First-principles data

Within r2SCAN+rVV10//rev-vdW-DF2, the reaction SiHF2* → SiHF* + F* on Rh(211) (remark: the same calculation in rev-vdW-DF2 missed its lab check; only an estimate, as no saddle converged; the slab's lower magnetic state isn't used; further bonds break past the saddle) is found to have a reaction barrier measured from the adsorbed reactant of 0.68 eV. breakdown of Si(CH3)2(OH) already adsorbed on ruthenium (0001) into Si(CH3)(OH)* and CH3* was studied in rev-vdW-DF2 (remark: this method missed its lab check), where its reaction barrier measured from the adsorbed reactant equals 0.25 eV. Within rev-vdW-DF2, the reaction SiClI* → SiCl* + I* on Si-terminated NbSi2(10-12) (remark: this method missed its lab check; the saddle has no imaginary mode on a rigid slab; the surface itself rearranges; the top lies below the separated reactants or products) is found to have a reaction barrier measured from the adsorbed reactant of -0.03 eV. the surface reaction CH2C(ads) → CH2(ads) + C(ads) on Si-terminated C49-TiSi2(021) (indexed with a < c < b) was studied in optB88-vdW//rev-vdW-DF2 (remark: the same calculation in rev-vdW-DF2 missed its lab check), where its reaction barrier measured from the adsorbed reactant equals 0.98 eV. HCOO* dissociation to HCO* + O* at the (111) surface of molybdenum was studied in optB88-vdW//rev-vdW-DF2 (remark: the same calculation in rev-vdW-DF2 missed its lab check), where its reaction barrier measured from the adsorbed reactant equals 0.74 eV. the elementary step CH3C(CH)CH2* → CH3CCH2* + CH* on TiN(100) with mixed N/Ti termination was studied in r2SCAN+rVV10//rev-vdW-DF2 (remark: the same calculation in rev-vdW-DF2 missed its lab check), where its reaction barrier measured from the adsorbed reactant equals 1.91 eV. CH3C(CH3)NCCH3* → CH3C(CH2)NCCH3* + H* on the Al-terminated θ-CuAl2(001) surface was studied in rev-vdW-DF2 (remark: this method missed its lab check), where its reaction barrier measured from the adsorbed reactant equals 1.02 eV. CCC(a) → C2(a) + C(a), RuAl(100), Al termination was studied in optB88-vdW//rev-vdW-DF2 (remark: the same calculation in rev-vdW-DF2 missed its lab check), where its reaction barrier measured from the adsorbed reactant equals 1.45 eV. Ir(C2H4)2* → Ir(C2H4)* + C2H4* on Si-terminated IrSi(011) (b < a < c) was studied in RPBE//rev-vdW-DF2 (remark: only an estimate, as no saddle converged), where its reaction barrier measured from the adsorbed reactant equals 0.98 eV. C2H2* ⟶ 2 CH* on tetragonal MoSi2(112) with Si termination was studied in optB88-vdW//rev-vdW-DF2 (remark: the same calculation in rev-vdW-DF2 missed its lab check; the surface itself rearranges), where its reaction barrier measured from the adsorbed reactant equals 1.07 eV and its saddle-point energy with respect to the gaseous reactant equals -1.16 eV. Within optB88-vdW//rev-vdW-DF2, the reaction Al(CH3CH(CH2)CH3)(CH3CH(CH3)O)* → Al(CH3CH(CH2)CH3)* + CH3CH(CH3)O* on Al-terminated Al3Ti(110) (remark: the same calculation in rev-vdW-DF2 missed its lab check; the saddle has no imaginary mode on a rigid slab) is found to have a reaction barrier measured from the adsorbed reactant of 0.75 eV. Within r2SCAN+rVV10//rev-vdW-DF2, the reaction SiH4* → SiH3* + H* on Ni/Si-terminated NiSi(111) precovered with 1.3 (Cp) per nm² (simulation cell of 1.54 nm² in the surface plane) (remark: the same calculation in rev-vdW-DF2 missed its lab check on clean surfaces' barriers; an adsorbed state may be short-lived; the barrier may be too low, as DFT didn't follow the whole path; the top lies below the separated reactants or products) is found to have a reaction barrier measured from the adsorbed reactant of -0.06 eV. the reaction Sc(CH3CH(CH2)CH3)Cp2* → Sc(CH3C(CH2)CH3)Cp2* + H* on Al/Sc-terminated Al3Sc(111) was studied in r2SCAN+rVV10//rev-vdW-DF2 (remark: the same calculation in rev-vdW-DF2 missed its lab check; a pose with a barely broken bond is lower), where its reaction barrier measured from the adsorbed reactant equals 0.57 eV. Within optB88-vdW//rev-vdW-DF2, bond scission in Mo(NH)Br* to give MoBr* and NH* on a β-Mo2N(001) slab terminated by Mo and N atoms (remark: the same calculation in rev-vdW-DF2 missed its lab check; the surface itself rearranges; a much lower path may exist) is found to have a reaction barrier measured from the adsorbed reactant of 1.19 eV. Within optB88-vdW//rev-vdW-DF2, the reaction Al(CH3CH(CH2)CH3)3Cl* → Al(CH3CH(CH2)CH3)2Cl* + CH3CH(CH2)CH3* on Al/Ir-terminated IrAl(110) (remark: the same calculation in rev-vdW-DF2 missed its lab check; a bond is so stretched that an adsorbate may be little more than its pieces; the path may not begin at the reactant's pose; DFT didn't follow the whole path) is found to have a reaction barrier measured from the adsorbed reactant of 0.16 eV. RhI3_ad → RhI2_ad + I_ad on RhSi(011) (MnP-type, Si-terminated, axes b < a < c) was studied in r2SCAN+rVV10//rev-vdW-DF2 (remark: the same calculation in rev-vdW-DF2 missed its lab check), where its reaction barrier measured from the adsorbed reactant equals 0.20 eV and its saddle-point energy with respect to the gaseous reactant equals -5.26 eV. Within rev-vdW-DF2, the loss of one H atom from adsorbed CH3CCH2 to the Co/Si-terminated CoSi(100) surface, leaving CH3CCH* and H* (remark: this method missed its lab check) is found to have a reaction barrier measured from the adsorbed reactant of 1.10 eV. the reaction N2* → 2 N* on Si-terminated TiSi(210) (axes b < c < a) was studied in r2SCAN+rVV10//rev-vdW-DF2 (remark: the same calculation in rev-vdW-DF2 missed its lab check), where its reaction barrier measured from the adsorbed reactant equals 0.91 eV and its saddle-point energy with respect to the gaseous reactant equals 0.23 eV. the loss of one H atom from adsorbed CH3N to the Al/Co-terminated CoAl(110) surface, leaving CH2N* and H* was studied in r2SCAN+rVV10//rev-vdW-DF2 (remark: the same calculation in rev-vdW-DF2 missed its lab check; the slab's lower magnetic state isn't used), where its reaction barrier measured from the adsorbed reactant equals 0.25 eV. the reaction Ir(MeCp)* → Ir* + (MeCp)* on Ir(211) was studied in RPBE//rev-vdW-DF2 (remark: DFT didn't follow the whole path; the saddle is mainly another motion than the bond's breaking), where its reaction barrier measured from the adsorbed reactant equals 1.56 eV. Within RPBE//rev-vdW-DF2, the reaction AlH2(iPr-amd)* → AlH(iPr-amd)* + H* on Co(0001) (iPr-amd: N,N'-diisopropylacetamidinate) (remark: the top lies below the separated reactants or products) is found to have a reaction barrier measured from the adsorbed reactant of -0.01 eV and a saddle-point energy with respect to the gaseous reactant of -0.10 eV. Within r2SCAN+rVV10//rev-vdW-DF2, the reaction NHNH* → 2 NH* on Cu(111) (remark: the same calculation in rev-vdW-DF2 missed its lab check) is found to have a reaction barrier measured from the adsorbed reactant of 0.62 eV and a saddle-point energy with respect to the gaseous reactant of -0.71 eV. Within r2SCAN+rVV10//rev-vdW-DF2, the reaction SiH2N(CH3)2* → N(CH3)2* + SiH2* on Si-terminated CoSi2(111) (remark: the same calculation in rev-vdW-DF2 missed its lab check) is found to have a reaction barrier measured from the adsorbed reactant of 0.79 eV.